DFT results

ZrN in Fm-3m, in biaxial tension in (100), equal strains in the plane, free along its normal
functional: DFT-r2SCAN
remark: not checked against measurements; in r2SCAN an instability sets in before the peak
biaxial σ_ideal (true stress, first peak): 35.0 GPa
engineering strain at the ideal biaxial strength: 14 %
ideal strength normalized by the biaxial modulus: 0.058